First-principles data

COOH adsorbed on Ru(10-15) precovered with 1.2 chd per nm² (1.69 nm² cell, chd: 1,3-cyclohexadiene) was studied in r2SCAN+rVV10//rev-vdW-DF2 (remark: the same calculation in rev-vdW-DF2 missed its lab check on clean surfaces; the clean surface's cell may differ in width), where its ΔE_ads relative to the clean surface (positive = weaker adsorption) equals 0.06 eV.